Simulation summary

Crystal; Case; Theory; Remark; ⁷¹Ga quadrupole coupling C_Q (eQV_zz/h) [MHz]; Quadrupolar asymmetry
low-density a-InGaZnO4 (ρ = 5.53 g/cm³); "Ga atom (bonded to 4 O; 3.50 Å from the defect) at an O vacancy holding one H (charge +1; as H on metal; the missing O was bonded to 1 In, 1 Ga and 1 Zn; nearest metals Ga at 1.7 Å, Zn at 2.0 Å, In at 2.3 Å, Ga at 2.8 Å and Ga at 3.3 Å)"; r2SCAN; "such values missed their lab check; a learned potential made the glass; includes a lasting rearrangement of the glass"; -15.1; 0.40